r²SCAN+rVV10 predicts that polar orthorhombic (Pca21) HfO2 with Ta on 3.12% of the cation sites and N on 1.56% of the anion sites (stress-free, one quasi-random Hf31TaO63N cell) has a mean atomic charge of Ta from Bader analysis of 2.96 e, a mean atomic charge of Hf from Bader analysis of 2.73 e, a mean atomic charge of O from Bader analysis of -1.36 e and a mean atomic charge of N from Bader analysis of -1.66 e.